| formula | theory | remark | lattice thermal conductivity along a at 600 K by the Boltzmann equation in r2SCAN+U [W/(m K)] | lattice thermal conductivity along b at 600 K by the Boltzmann equation in r2SCAN+U [W/(m K)] | lattice thermal conductivity along c at 600 K by the Boltzmann equation in r2SCAN+U [W/(m K)] | lattice thermal conductivity in its best direction at 600 K by the Boltzmann equation in r2SCAN+U [W/(m K)] | mean lattice thermal conductivity with one isotope of each element at 600 K by the Boltzmann equation in r2SCAN+U [W/(m K)] |
|---|---|---|---|---|---|---|---|
| coffinite (USiO$_{4}$) | r2SCAN+U | without scattering by spins | 6.56 | 6.56 | 7.88 | 7.88 | 7.01 |